Computed values

Calculations on loss of one H atom from adsorbed CH3CH2CH3 to the surface, forming CH3CHCH3* and H*, on Si-terminated WSi2(112) in the tetragonal phase with rev-vdW-DF2 yield a C-H bond length in the transition state (breaking bond) of 1.51 Å, a magnitude of the imaginary vibrational wavenumber at the saddle point, slab kept rigid of 1204 cm^-1, a q_Bader(ads) at the TS of -0.39 e and a ZPE correction to the forward barrier of -0.16 eV. Calculations on a dangling bond on an N atom bonded to two Si and one Ga, near Si3N4/polar-Al0.25Ga0.75N interfaces (1.1 Å into the amorphous Si3N4 from interface 1, the metal face, (0001), of Al0.25Ga0.75N against Si3N4, total charge 0, reaction: N• + H2 → N-H + H) with r2SCAN meta-GGA (remark: one path at one site in one model; the released atom ends up bonded, not free; more than one step, with one saddle converged; only H's modes are counted; not checked against measurements) yield a zero-point energy contribution to the forward reaction barrier for hydrogen (¹H) of -0.018 eV, a zero-point correction to the forward migration or reaction barrier for ²H of -0.012 eV, a ΔZPE of the reverse barrier with hydrogen of -0.022 eV, a ZPVE correction to the reverse reaction barrier with D of -0.016 eV, a zero-point energy correction to the reaction energy, with hydrogen of 0.004 eV and a reaction-energy shift from zero-point motion for ²H of 0.003 eV.